According to RPBE//rev-vdW-DF2, the reaction C2H6* → 2 CH3* on Si-terminated MnP-type RhSi(011) (axes b < a < c) (remark: the reactant is unbound in this method, so this means little) has an activation barrier from the adsorbed reactant of 2.18 eV. According to r2SCAN+rVV10, one Hf atom on a perfect, vacancy-free 1H-MoSe₂ ML sheet (freestanding) (remark: not checked against measurements; the top is a crossing of two electronic states; a lower path may be missing; a trap on the path costs more to leave; the highest hop lies on one face, not in the crossing; assumes that the spin changes freely) has a barrier to pass through the sheet from where it lands of 0.31 eV. According to HSE06 ΔSCF on r2SCAN+rVV10 geometries, a surface Hf atom (bonded to 6 O, and to O of the adsorbate; 1.9 Å below the adsorbate-free surface's top heavy atom; one of 2 alike) beside intact adsorbed tricarbonyl(2,3-dimethylbutadiene)ruthenium on hydroxylated monoclinic HfO2(-111), with 2.3 terminal OH and 2.3 bridging OH per nm² (coverage 0.76 per nm²) (remark: its lab check passed, but had no case like this; less sure for a transition metal in a compound) has a core-level Hf 4f7/2 binding-energy shift (relative to the substrate's own line) of 0.18 eV. At the CCSD(T)//ωB97X-D3(BJ) level, the gas-phase dissociative electron attachment e⁻ + BCl2(NH2) → BCl(NH2)⁻ + Cl (remark: not checked against measurements) shows a thermochemical threshold energy at 0 K of 4.42 eV. According to scalar-relativistic r2SCAN, an isolated pair of neutral Fe and Nb atoms (lowest electronic state found) has an energy of the next electron configuration found above the lowest (0.35 Å apart) of 0.90 eV, an energy of the next electron configuration found above the lowest (0.45 Å apart) of 0.86 eV, an energy of the next electron configuration found above the lowest (0.5 Å apart) of 0.50 eV, an energy of the next electron configuration found above the lowest (0.6 Å apart) of 0.19 eV, an energy of the next electron configuration found above the lowest (0.7 Å apart) of 0.36 eV and an energy of the next electron configuration found above the lowest (0.8 Å apart) of 0.34 eV. At the r2SCAN level, polar orthorhombic (Pca21) HfO2 with In on 12.5% of the cation sites and compensating vacancies on 3.12% of the O sites (stress-free, one quasi-random Hf28In4O62 cell) (remark: not checked against measurements) shows a lattice constant a of 5.247 Å, a lattice constant b of 5.053 Å and a lattice constant c of 5.088 Å. At the HSE06//r2SCAN+rVV10 level, the reaction 1/2 Cl2(g) → Cl(surface) on monolayer Cl-terminated Si(111) (one Cl per top Si atom) after uptake of a further 6.9 Cl atoms per nm² (1.15 nm² cell) (remark: r2SCAN+rVV10 missed its lab check on metals; a rebuilt layer, which a real surface needn't reach) shows a mean reaction energy (from zero up to this coverage) of -1.07 eV and a mean reaction energy (from 5.2 per nm² up to this coverage) of -1.58 eV. According to r2SCAN + dilute-defect thermodynamics, interstitial Si in Pd2Si (space group P-62m) (remark: not checked against measurements; the crystal distorts easily, so it may depend on the cell; a host atom left its site as it relaxed; may not be converged with the cell's size; may depend on the cell's size) has an effective formation energy at low temperature (stoichiometric crystal) of 0.76 eV.